First-principles data

Formula & Symmetry & Method & Wavenumber of the lowest-lying optical phonon at the Brillouin zone centre (negative if imaginary) [cm^-1] \\
\hline
InB4N3As2 & R3m, No. 160 & PBEsol & 62.82 \\